First-principles data

We ran PBEsol ΔSCF on r²SCAN+rVV10 geometries on a C atom (in a molecule with no bond to the surface; bonded to 2 O and C) of intact adsorbed CF3COOH on α-cristobalite SiO2(101) slab terminated by 2.4 Me3SiO and 2.4 OH groups per nm² of surface (surface coverage 0.61 nm⁻²) (remark: its lab check passed, but had no case like this; one of several forms of this termination; at best metastable, as a reacted form is lower; less sure, as electrons probably drifted into a level that the hole pulls down) and found that its C 1s core ionization energy (relative to the vacuum level of the surface with no adsorbate, calibrated using one experimental peak) is 294.74 eV.

When a C atom (in C2H6N; bonded to 3 H and N; C-N 1.42 Å) of reacted W(NtBu)2(NMe2)2 (split into C10H24N3W (on Al and N) and C2H6N (on Al)) on clean (10-10) surface of AlN (surface coverage 0.59 nm⁻²) is calculated with r²SCAN ΔSCF on r²SCAN+rVV10 geometries (remark: its lab check passed, but had no case like this; other products may be lower), the C 1s core ionization energy (relative to the vacuum level of the surface with no adsorbate, calibrated using one experimental peak) is 290.54 eV.

When a C atom (in C5H5; bonded to H and 2 C; C-C 1.42 Å) of the adsorbed product of the step MgCp2 → Mg(C5H5)* + C5H5* on unpassivated silicon (100) in the p(2×2) tilted-dimer structure (surface coverage 0.85 nm⁻²) is calculated with PBEsol ΔSCF on r²SCAN+rVV10 geometries (remark: its lab check passed, but had no case like this; the product may have lower forms; less sure, as electrons probably drifted into a level that the hole pulls down), the C 1s core ionization energy (relative to the vacuum level of the surface with no adsorbate, calibrated using one experimental peak) is 289.32 eV.

When a C atom (bonded to 3 H and C) of intact adsorbed HNEtMe on adsorbate-free Rh(111) (surface coverage 1.01 nm⁻²) is calculated with r²SCAN ΔSCF on r²SCAN+rVV10 geometries (remark: its lab check passed, but had no case like this), the C 1s BE (vs. EF, one-point calibration to experiment) is 284.65 eV.

When a C atom (in a molecule with no bond to the surface; bonded to N and 3 C) of intact adsorbed Ta(NtBu)(NEt2)3 on NH2- and NH-covered beta-phase Si3N4(0001) (6.0 and 6.0 per nm², respectively) (surface coverage 0.67 nm⁻²) is calculated with PBEsol ΔSCF on r²SCAN+rVV10 geometries (remark: its lab check passed, but had no case like this), the C 1s core ionization energy (relative to the vacuum level of the surface with no adsorbate, calibrated using one experimental peak) is 290.16 eV.

We ran PBEsol ΔSCF on r²SCAN+rVV10 geometries on a C atom (in CH3; bonded to 3 H, and to Cu of the surface) of reacted Hf(MeCp)2Me(OMe) (split into C13H17HfO (on O) and CH3 (on Cu)) on clean (111) surface of Cu2O (surface coverage 0.81 nm⁻²) (remark: its lab check passed, but had no case like this; another termination may be more stable; the surface is metastable, as it has a lower form; includes a rearrangement of the slab; other products may be lower) and found that its C 1s core ionization energy (relative to the vacuum level of the surface with no adsorbate, calibrated using one experimental peak) is 288.05 eV.

We ran RPBE ΔSCF on r²SCAN+rVV10 geometries on a C atom (bonded to H and 2 C, and to Si of the surface) of intact adsorbed Ru(EtCp)2 on pristine NiSi(010) in the Pnma setting with b as the smallest lattice parameter (surface coverage 0.44 nm⁻²) (remark: its lab check passed, but had no case like this; the thin slab distorts; the surface is metastable, as it has a lower form; partly dissociated, with a bond stretched by over 18%) and found that its C 1s BE (vs. EF, one-point calibration to experiment) is 284.20 eV.

We ran r²SCAN ΔSCF on r²SCAN+rVV10 geometries on a C atom (in C2H7NSi; bonded to 3 H and N; one of 2 alike) of the adsorbed product of the step O-H* + O-SiH(NMe2)2* → (O)2SiH(NMe2)* + HNMe2 (earlier: SiH(NMe2)3 binds at O-H and loses NMe2 as HNMe2) on a-InGaZnO4 with OH coverage of 6.9 nm⁻² (surface coverage 0.86 nm⁻²) (remark: its lab check passed, but had no case like this; one small patch, and a learned potential made the glass; the surface is metastable, as it has a lower form; the product may have lower forms) and found that its C 1s core ionization energy (relative to the vacuum level of the surface with no adsorbate, calibrated using one experimental peak) is 290.46 eV.

When a C atom (in C5H7O2; bonded to H and 2 C) of reacted acetylacetone (enol) (split into C5H7O2 (on Ga) and H (on O)) on hydroxyl-terminated beta-Ga2O3 (010) surface carrying 5.8 OH/nm² at terminal sites and 5.8 OH/nm² at bridging sites (surface coverage 0.73 nm⁻²) is calculated with PBEsol ΔSCF on r²SCAN+rVV10 geometries (remark: its lab check passed, but had no case like this; other products may be lower), the C 1s core ionization energy (relative to the vacuum level of the surface with no adsorbate, calibrated using one experimental peak) is 289.48 eV.

When a C atom (in C12H29N3Ta; bonded to 2 H, N and C; 4.0 Å above the adsorbate-free surface's top heavy atom) of the adsorbed product of the step O-H* + Ta(NtBu)(NEt2)3 → O-Ta(NtBu)(NEt2)2* + HNEt2 on hydroxylated hexagonal La2O3(0001) (10.0 OH/nm²) (surface coverage 0.83 nm⁻²) is calculated with r²SCAN ΔSCF on r²SCAN+rVV10 geometries (remark: its lab check passed, but had no case like this; one of several forms of this termination; the surface is metastable, as it has a lower form; the product may have lower forms; a little less sure, as it converged slowly), the C 1s core ionization energy (relative to the vacuum level of the surface with no adsorbate, calibrated using one experimental peak) is 289.10 eV.

We ran PBEsol ΔSCF on r²SCAN+rVV10 geometries on a C atom (bonded to 3 H and Zn, and to Mo of the surface) of intact adsorbed ZnMe2 on adsorbate-free Mo(110) (surface coverage 0.89 nm⁻²) (remark: its lab check passed, but had no case like this; at best metastable, as a reacted form is lower) and found that its C 1s BE (vs. EF, one-point calibration to experiment) is 283.37 eV.

When a C atom (in C5H5Co; bonded to H, 2 C and Co; one of 5 alike) of the adsorbed product of the step Co(C5H5)(CO)* → Co(C5H5)* + CO* (earlier: CoCp(CO)2 dissociates at its bond to CO) on adsorbate-free Pt(111) (surface coverage 0.94 nm⁻²) is calculated with PBEsol ΔSCF on r²SCAN+rVV10 geometries (remark: its lab check passed, but had no case like this; the program warned about the relaxation's electronic state; the product may have lower forms), the C 1s BE (vs. EF, one-point calibration to experiment) is 283.98 eV.

When a C atom (in CH3; bonded to 3 H, and to Ta of the surface) of reacted CH3F (split into CH3 (on Ta) and F (on Ta)) on distorted, bare (100) slab of cubic TaN (surface coverage 0.65 nm⁻²) is calculated with PBEsol ΔSCF on r²SCAN+rVV10 geometries (remark: its lab check passed, but had no case like this; the thin slab distorts; the surface is metastable, as it has a lower form; the slab is probably too thin, so it may be 0.4 eV off; other products may be lower), the C 1s BE (vs. EF, one-point calibration to experiment) is 283.14 eV.

We ran HSE06 ΔSCF on r²SCAN+rVV10 geometries on a C atom (in C4H10Al; bonded to 3 H and C; 1.5 Å above the adsorbate-free surface's top heavy atom) of reacted AlEt3 (split into C4H10Al (on O) and C2H5 (on Zn)) on hydroxylated wurtzite ZnO(0001) with a bridging OH density of 5.6 × 10¹⁴ cm⁻² (surface coverage 0.92 nm⁻²) (remark: its lab check passed, but had no case like this; the slab has an unscreened polarization field; the slab's own field lowers the top's lines by roughly 0.2 eV against the substrate's; other products may be lower) and found that its C 1s core ionization energy (relative to the vacuum level of the surface with no adsorbate, calibrated using one experimental peak) is 288.12 eV.

We ran r²SCAN ΔSCF on r²SCAN+rVV10 geometries on a C atom (bonded to 2 H, C and Si) of intact adsorbed Si(nPr)(OMe)3 on adsorbate-free Ru(0001) (surface coverage 0.63 nm⁻²) (remark: its lab check passed, but had no case like this) and found that its C 1s BE (vs. EF, one-point calibration to experiment) is 284.32 eV.

When a C atom (bonded to O and Co; C-O 1.14 Å, C-Co 1.80 Å; one of 5 alike) of intact adsorbed dicobalt hexacarbonyl tert-butylacetylene on fluorinated monoclinic HfO2(-111), with 18.3 F per nm² (coverage 0.76 per nm²) is calculated with HSE06 ΔSCF on r²SCAN+rVV10 geometries (remark: its lab check passed, but had no case like this; the surface is metastable, as it has a lower form; a bond of the surface opens; less sure, as electrons probably drifted into a level that the hole pulls down), the C 1s core ionization energy (relative to the vacuum level of the surface with no adsorbate, calibrated using one experimental peak) is 293.55 eV.

We ran RPBE ΔSCF on r²SCAN+rVV10 geometries on a C atom (in C2H5Zn; bonded to 3 H and C) of reacted ZnEt2 (split into C2H5Zn (on Ta) and C2H5 (on Ta)) on bare Ta(110) (coverage 0.81 per nm²) (remark: its lab check passed, but had no case like this; other products may be lower; a charge-transfer final state, so the main line may lie higher) and found that its C 1s BE (vs. EF, one-point calibration to experiment) is 284.43 eV.

We ran PBEsol ΔSCF on r²SCAN+rVV10 geometries on a C atom (bonded to 2 F and C; one of 2 alike) of intact adsorbed hexafluorobutadiene on bare (101) surface of anatase TiO2 (surface coverage 0.86 nm⁻²) (remark: its lab check passed, but had no case like this; at best metastable, as a reacted form is lower; less sure, as electrons probably drifted into a level that the hole pulls down) and found that its C 1s core ionization energy (relative to the vacuum level of the surface with no adsorbate, calibrated using one experimental peak) is 295.63 eV.

When a C atom (bonded to 3 H and N; one of 8 alike) of intact adsorbed Hf(NMe2)4 on bare InP(110) (coverage 0.68 per nm²) is calculated with PBEsol ΔSCF on r²SCAN+rVV10 geometries (remark: its lab check passed, but had no case like this), the C 1s core ionization energy (relative to the vacuum level of the surface with no adsorbate, calibrated using one experimental peak) is 290.33 eV.

We ran PBEsol ΔSCF on r²SCAN+rVV10 geometries on a C atom (bonded to 3 H and N; one of 8 alike) of intact adsorbed Zr(NMe2)4 on adsorbate-free W(110) (surface coverage 0.88 nm⁻²) (remark: its lab check passed, but had no case like this; at best metastable, as a reacted form is lower) and found that its C 1s BE (vs. EF, one-point calibration to experiment) is 285.46 eV.

When a C atom (bonded to 3 H and Si; one of 3 alike) of intact adsorbed SiMe3Cl on bare amorphous Al2O3 substrate (surface coverage 0.90 nm⁻²) is calculated with HSE06 ΔSCF on r²SCAN+rVV10 geometries (remark: its lab check passed, but had no case like this; one small patch, and a learned potential made the glass; at best metastable, as a reacted form is lower), the C 1s core ionization energy (relative to the vacuum level of the surface with no adsorbate, calibrated using one experimental peak) is 290.38 eV.

We ran PBEsol ΔSCF on r²SCAN+rVV10 geometries on a C atom (bonded to 3 H and O) of intact adsorbed MeOH on bare In0.5Ga0.5As(110) (coverage 0.69 per nm²) (remark: its lab check passed, but had no case like this; the alloy is an ordered stand-in; less sure, as electrons probably drifted into a level that the hole pulls down) and found that its C 1s core ionization energy (relative to the vacuum level of the surface with no adsorbate, calibrated using one experimental peak) is 291.50 eV.

We ran HSE06 ΔSCF on r²SCAN+rVV10 geometries on a C atom (bonded to 3 H and C) of intact adsorbed EtSH on C-type (bixbyite) In2O3(111) without adsorbates (surface coverage 0.56 nm⁻²) (remark: its lab check passed, but had no case like this; at best metastable, as a reacted form is lower) and found that its C 1s core ionization energy (relative to the vacuum level of the surface with no adsorbate, calibrated using one experimental peak) is 290.62 eV.

When a C atom (bonded to 3 H and C; one of 2 alike) of intact adsorbed AlMe2(OiPr) on bare Cu(111) (coverage 0.67 per nm²) is calculated with RPBE ΔSCF on r²SCAN+rVV10 geometries (remark: its lab check passed, but had no case like this), the C 1s BE (vs. EF, one-point calibration to experiment) is 284.38 eV.